{"compound": "theta-Al2O3", "space_group": "C2/m", "system": "vacancy of Al, charge +2, spin 3/2, on the Al site with 4 O at a mean 1.77 Å, about C1 symmetry, nucleus: Al with 6 O at 1.78 to 2.10 Å, part of the defect, 3.49 Å from the atom with the most spin", "method": "PBEsol on HSE06 geometries", "remark": "a lower, rearranged state exists; the state is in doubt; the ground state is unsure; the isotropic part lacks core polarization", "isotropic ²⁷Al hyperfine coupling a [MHz]": -7.99, "axial ²⁷Al hyperfine coupling b (A∥ = a + 2b) [MHz]": 0.33}